According to r²SCAN, Al$_{2}$GaAg$_{4}$ (P3m1, #156) has a mean Bader basin volume V$_{Bader}$ of Ag of 18.8 Å^3, a mean Bader basin volume V$_{Bader}$ of Ga of 16.0 Å^3 and a mean Bader basin volume V$_{Bader}$ of Al of 12.8 Å^3.
According to r2SCAN shifted to the HSE06 gap + spin-orbit coupling, Ga$_{2}$PbI$_{2}$Br$_{2}$ (C2/m, #12) has a n (λ = 589 nm, E at 41° to a) of 2.63, a b-axis refractive index at 589 nm of 2.96 and an index of refraction at 589 nm for light polarized 11° from the c-axis of 2.97.